r2SCAN+SOC run on Nb3W5 (space group Pmm2, orthorhombic) finished: atomic volume = 16.9 Å³/atom
r²SCAN run on LaIrSb (space group P6_3/mmc, hexagonal), on the lattice of LaNiSb finished: mean nearest-neighbour distance = 2.798 Å, mean distance between the iridium site and the 3 closest atoms = 2.539 Å
GGA-PBEsol run on RbCa3ZnPAs2 (space group Pmm2, orthorhombic) finished: atomic volume = 29.8 Å³/atom
PBE0 run on NaTlFe2Se4 (space group C2), on the lattice of NaTlFe2S4 finished: magnetic moment = 0.00 μB/atom
GGA-PBEsol run on BaSrPb4Te6 (space group C2/m, monoclinic) finished: directional harmonic mean hole mass ⟨1/m_h*⟩⁻¹ = 0.181 m_0, G_VRH = 20.48 GPa, Young's modulus E in the Hill approximation = 52.52 GPa, maximum zone-centre vibrational frequency of the computational cell = 146.6 1/cm, enthalpy of mixing ΔH_mix from the Immm end members SrPb2Te3 and BaPb2Te3 = -0.531 meV atom⁻¹, ν_H = 0.282
PET-OMAD-S+D3(BJ) (machine-learned potential) run on As3P (space group P-1, triclinic) finished: atomic volume = 19.4 Å³/atom
rVV10 run on ZrNbV4 (space group F-43m), +1% uniaxial strain along [111], other dimensions held finished: computed energy band gap = 0.00 eV
GGA-PBEsol run on zinc-blende cadmium(II) sulfide (space group F-43m, cubic), +1.5% uniaxial strain along [111] finished: computed energy band gap = 0.93 eV [experimental value: unstrained CdS (sphalerite, F-43m): band gap = 2.42 eV (298 K)]